Simulation summary

(114)-oriented tetragonal AgIn₃P₂Te₂ surface (No. 115) by r2SCAN → adsorption energy of whole H2 in r2SCAN -0.06 eV
(10-14)-oriented rhombohedral Bi₂SbSe surface (No. 166) by r2SCAN → adsorption energy of whole H2 in r2SCAN -0.09 eV
triclinic praseodymium molybdenum oxide (Pr₂Mo₄O₁₅) (No. 2), (001)-oriented surface by r2SCAN → adsorption energy of whole H2 in r2SCAN -0.15 eV
orthorhombic sodium lithium silver germanide (NaLiAg₂Ge₂) (No. 44), (011)-oriented surface by r2SCAN → adsorption energy of whole H2 in r2SCAN -0.07 eV
(110)-oriented cubic ordered Mg₀.₇₅Zn₀.₂₅Te surface (No. 215) by r2SCAN → adsorption energy of whole H2 in r2SCAN -0.20 eV
Zn2GeS4 (I-42m), (101) surface by r2SCAN → adsorption energy of whole H2 in r2SCAN -0.09 eV
BaZnB2O5 (C2), (001) surface by r2SCAN → adsorption energy of whole H2 in r2SCAN -0.09 eV
cubic nickel iron oxide (Ni₂FeO₄) (No. 227), (310)-oriented surface by r2SCAN → adsorption energy of whole H2 in r2SCAN -0.33 eV
cubic neodymium selenide (Nd₇Se₈) (No. 225), (100)-oriented surface by r2SCAN → adsorption energy of whole H2 in r2SCAN -0.13 eV
(001)-oriented tetragonal Nb-Pd-Ag compound NbPd₆Ag surface (No. 123) by r2SCAN → adsorption energy of whole H2 in r2SCAN -0.37 eV
MgZr3 (Pm-3m), (100) surface by r2SCAN → adsorption energy of whole H2 in r2SCAN -0.53 eV
(100)-oriented tetragonal As₄BeMgSi₂ surface (No. 82) by r2SCAN → adsorption energy of whole H2 in r2SCAN -0.12 eV
tetragonal hafnium silicide (Hf₅Si₄) (No. 92), (110)-oriented surface by r2SCAN → adsorption energy of whole H2 in r2SCAN -0.36 eV
(100)-oriented gamma-N₃Nb₄ surface (No. 139) by r2SCAN → adsorption energy of whole H2 in r2SCAN -0.38 eV
CaGd2Ni2Sn7 (Cmmm), (151) surface by r2SCAN → adsorption energy of whole H2 in r2SCAN -0.21 eV
(001)-oriented tetragonal Sr-Mg-Sn compound SrMg₆Sn₂ surface (No. 123) by r2SCAN → adsorption energy of whole H2 in r2SCAN -0.07 eV